We ran HISS on cubic RuNiMgGa (F-43m, No. 216) and found that its computed electronic band gap is 0.00 eV.
We ran hybrid DFT (HSE06) on Ca4Nb2O9 (P63/m) and found that its computed electronic band gap is 5.59 eV.
When tetragonal V4Rh4Ga2BiSb (I-4, No. 82) is calculated with DFT (r2SCAN), the computed electronic band gap is 0.45 eV.
When monoclinic BeZn4Se2Te3 (Cm, No. 8) (at a pressure of 1 GPa) is calculated with evGW0@r²SCAN, the computed electronic band gap is 2.68 eV.
When NbRh2Hg (I4/mmm) is calculated with HSE12, the computed electronic band gap is 0.00 eV.
When tetragonal Cs2CaI4 (I4/mmm, No. 139) (+0.8% equibiaxial strain in (001)) is calculated with hybrid DFT (HSE06), the computed electronic band gap is 4.75 eV.
When LiInSi2O6 (C222) is calculated with sX-LDA, the computed electronic band gap is 4.96 eV.
We ran hybrid DFT (HSE06) on cooperite (platinum(II) sulfide) (-2.4% equibiaxial strain in (110)) and found that its computed electronic band gap is 1.81 eV. In the lab, unstrained PtS (tetragonal, B17, P42/mmc) shows an optical gap of 0.8 eV (polycrystal).